Q: What does mBJ give for AlKSiO4 (#82) (-1.5% equibiaxial strain in (001))?
A: The median optical transition energy E_med is 16.79 eV.

Q: What does PET-MAD-S 1.6+D3(BJ) (machine-learned potential) give for InKCl3 (#146)?
A: The lowest optical-branch frequency at the BZ center (negative for an imaginary mode) is 49.26 1/cm.

Q: What does RPA@r2SCAN give for NiMoW2 (#225)?
A: The formation energy from the elements is 0.29 eV per atom.

Q: What does LDA give for CrSi2 (#123) (remark: not the ground state)?
A: The DOS within ~0.2 eV of E_F is 0.944 states/eV per atom, the average v_F is 2.286 10⁵ m/s, the degree of spin polarisation around E_F is 1.36 % and the largest single-site spin moment (m_max) is 0.942 μB.